DFT results

BaSrCaReS6 (I-4) / DFT-PBE (remark: doubtful: the cell and its end members may not have kept one structure) / energy of mixing ΔE_mix (reference states: Ba2CaReS6 and Sr2CaReS6, both in space group I4/m): -0.708 meV/atom